{"compound": "H-terminated Si(001)-(2×1)", "system": "band of the wag of GeH2 bonded to two Si (mixed with the twist of GeH2 bonded to two Si; one mode per cell) at the reacting site before the step H* + H* → H2(g) (with one atom from each of two neighbouring top atoms that aren't dimerised (SiH-H and GeH-H); each site atom also has an outer H), 2.4 nm² cell", "method": "rev-vdW-DF2", "ν̃_harm [1/cm]": 559}
{"compound": "o-HfO2", "space_group": "#29", "system": "hydrogen in an interstitial position paired with aluminum on the hafnium site, charge -2, C1 symmetry, local vibrational mode: the 2nd highest of 3", "method": "PBEsol at r²SCAN's lattice", "ω_harm (96-site cell, 1 k-point) [1/cm]": 1162}
{"compound": "a-SiO2 terminated by OH at an areal density of 4.1 nm⁻²", "system": "band of the antisymmetric Si-O stretch of O bonded to C and Si (mixed with the skeletal bend at Si bonded to C and three O; one mode per cell) at the reacting site after the step O-H* + SiPh(OMe)3 → O-SiPh(OMe)2* + MeOH, 1.5 nm² cell", "method": "r²SCAN+rVV10", "remark": "such values missed their lab check in r2SCAN+rVV10; one small patch, and a learned potential made the glass; the product may have lower forms", "ν̃_harm [1/cm]": 843, "harmonic frequency with H replaced by D [1/cm]": 804}
{"compound": "2H-MoS2", "space_group": "P63/mmc", "system": "O on S's site next to Ta on Mo's site, 2H polytype, at the measured lattice, charge -1, Cs symmetry, local vibrational mode: the 2nd highest of 3", "method": "GGA-PBEsol", "remark": "may lie within the host's longitudinal optical band", "ν_harm [1/cm]": 487}